Calculated properties

Y2IrCu2 (space group C2/c, monoclinic) was studied in r2SCAN meta-GGA, where its resistivity–mean free path product along the worst axis equals 37.0 ×10⁻¹⁶ Ω m².

Sc3Mg4Au4 (space group Immm, orthorhombic) was studied in r2SCAN meta-GGA, where its resistivity–mean free path product along the worst axis equals 25.8 ×10⁻¹⁶ Ω m².